With DFT-r2SCAN, we obtain for In5As4Sb in I-4 a volume of 29.7 Å³/atom.
With DFT-PBEsol, we obtain for Pd1 Sb1 Sr1 in P-6m2 (under uniaxial strain of +3% in the [1-100] direction) a volume of 26.4 Å³/atom.